First-principles data

We ran DFT (r2SCAN) on Au5Cu4Ge (P4/mmm) and found that its volume is 15 Å³/atom. We ran DFT (r2SCAN) on Pt3NiAl5 (11-20) (P3m1, No. 156) (slab thickness = 4.1 Å) (remark: doubtful) and found that its density of states within about 0.2 eV of the Fermi level is 0.550 states/eV per atom. When K2SCl6 (Fm-3m) is calculated with PET-MAD-S 1.6+D3(BJ) (machine-learned potential), the shear modulus (Hill average) is 14.47 GPa, the Young's modulus (Hill average) is 35.13 GPa, the elastic constant C11 is 33.92 GPa, the elastic constant C12 is 13.72 GPa, the elastic constant C44 is 18.42 GPa and the Poisson's ratio (Hill average) is 0.214. We ran r²SCAN+rVV10 on Fe2Pt2Ni5 (100) (C2/m, No. 12) (slab thickness = 12.0 Å) and found that its work function is 4.9 eV.